Computed values

Q: What does HSE06@PBE give for a 2D slab of SSeSn (+2.4% uniaxial strain along a shortest lattice vector, other dimensions held)?
A: The calculated band-gap energy is 1.60 eV.

Task: estimate the PBEsol+U result for goethite (FeHO2) (Pnma, #62) (+1% biaxial strain in the (010) plane) (remark: doubtful).
Answer: conduction-band effective mass 2.94 m0

Q: What does GGA-PBE give for AgCu2Ga (F-43m, #216)?
A: The atomic volume is 14.4 Å^3/atom.

Q: What does MACE-MPA-0 (machine-learned potential) give for TiTa2NbN4 (P2/m)?
A: The K0 is 298 GPa.